DFT results

dehydrated surface of amorphous SiO₂ bearing strained, exposed Si centers and 1.4 free OH groups per square nanometer, reaction PH3 → PH2* + H* (with the H going to the surface's O, opening one of the surface's Si-O bonds), 1.45 nm² cell | rev-vdW-DF2//r2SCAN+rVV10 (remark: not checked against measurements; one patch of a glass that a learned potential made; the slab has a lower form) | reaction energy (from the separated reactants to the adsorbed products) -1.10 eV
amorphous Al₂O₃ film surface with an areal OH density of 7.2/nm², reaction Mo(C6H6)2 → Mo(C6H6)* + C6H6 at a full inhibitor layer of bis(dimethylamino)dimethylsilane (bound by SiMe2(NMe2)2 + H* → SiC4H12N* + C2H7N; 1.8 per nm²), 1.11 nm² cell | optB88-vdW//r2SCAN+rVV10 (remark: not checked against measurements; a structure isn't fully relaxed; one patch of a glass that a learned potential made; the slab has a lower form) | reaction energy (from the separated reactants to the separated products) 1.93 eV
Pbcn ZrO₂ (001) slab in vacuum (2 cation layers), indexed on a 5.0 × 5.6 × 5.2 Å cell, bare | r2SCAN on r2SCAN+rVV10 geometries (remark: not checked against measurements; the Pbcn crystal isn't quite a minimum; the film left that phase as it relaxed, and what it became depends on the search) | excess energy per surface area (mean of both faces, relative to the crystal) 1.263 J/m² | energy relative to the bulk monoclinic (P21/c) phase 1238.5 meV per cation | magnitude of the difference between its faces' vacuum levels 0.00 eV
otherwise H-covered Si(111), reaction SnH4(g) → SnH3* + H* (dissociative adsorption) at two neighbouring top atoms (bare Si and bare Si), 1.15 nm² cell | rev-vdW-DF2//r2SCAN+rVV10 (remark: not checked against measurements) | reaction energy (from the separated reactants to the product) -2.81 eV
the gas-phase dissociation Ir(MeCp)(C2H4)2 → Ir(C2H4)2 + MeCp | r2SCAN-D4//ωB97X-D3(BJ) (remark: not checked against measurements) | bond dissociation energy at 0 K 3.55 eV
amorphous In-Ga oxide (In:Ga = 3:1), O atom (bonded to 2 In and 2 Ga; 3.64 Å from the defect) at interstitial H (charge -1; as H on metal; nearest metals In at 1.8 Å, In at 2.0 Å, Ga at 2.8 Å, In at 3.0 Å and Ga at 3.1 Å) | DFT-r2SCAN (remark: such values missed their lab check; a learned potential made the glass; usually not the lowest form at this charge) | quadrupole coupling C_Q of ¹⁷O -1.89 MHz | field-gradient asymmetry η 0.71
wurtzite GaN (P63mc), interstitial Co, charge +2, spin 3/2, about C3v symmetry, nucleus: Co with 3 N at 2.04 Å and 6 Ga at 2.32 to 2.58 Å, part of the defect and with the most spin | DD-PBE0 on HSE06 geometries (remark: not checked against measurements) | quadrupole coupling eQVzz/h of ⁵⁹Co 104 MHz
Ge (Fd-3m, cubic), hydrogen interstitial at the Lomer edge dislocation, Burgers vector 1/2⟨110⟩, line along ⟨110⟩, glide plane (001), core structure: 5/7 ring, one defect per 16.1 Å of line | DFT-r2SCAN (remark: the crystal between the cell's cores is strongly sheared) | distance from H to its nearest atom (in the bulk, charge +1) 1.66 Å | Löwdin charge of H (in the bulk, charge +1) -0.07 e